DFT results

- a-SiO2 with a surface OH coverage of 4.1 per nm², reaction O-[C4H12NSi]* + Hf(MeCp)2Me2 → O-Hf(MeCp)2Me* + [C4H12NSi]Me (Hf(MeCp)2Me2 = dimethylbis(methylcyclopentadienyl)hafnium) at a full inhibitor layer of bis(dimethylamino)dimethylsilane (bound by SiMe2(NMe2)2 + H* → SiC4H12N* + C2H7N; 2.1 per nm²), A = 1.45 nm² per cell: rev-vdW-DF2//r²SCAN+rVV10 (remark: not checked against measurements; one patch of a glass that a learned potential made; the slab has a lower form) reaction energy (from the separated reactants to the adsorbed products) 0.46 eV, reaction energy (from the separated reactants to the separated products) -0.15 eV
- the reaction Ti(NH)Br4* → TiBr4* + NH* on N/Ti-terminated TiN(100): RPBE//rev-vdW-DF2 (remark: this method puts whole depositions too far uphill) reaction energy (each species adsorbed separately) 0.33 eV